Computed values

Within DD-PBE0, hydrogen interstitial (H_i) in amorphous Ga-Zn oxide with Ga:Zn = 5:1 (174-atom supercell, sample 2, E_F at the CBM, referenced to ½H2) (remark: a learned potential made the glass; not checked against measurements) is found to have a defect formation energy at the lowest-energy site, q = +1 of 0.47 eV.
interstitial H in amorphous Ga-Zn oxide (Ga:Zn = 1:5) (150-atom sample no. 2, Fermi level at the conduction band minimum, against ½H2) was studied in HSE06 (remark: a learned potential made the glass; not checked against measurements; includes a lasting rearrangement of the glass), where its formation energy of the charge -1 defect at its most stable site as an OH group with two electrons trapped alongside equals -0.08 eV.